First-principles data

Within ωB97M-V without VV10//ωB97X-D3(BJ), gaseous Ni(acac) (name: (acetylacetonato)nickel) is found to have a permanent dipole moment of 0.50 D.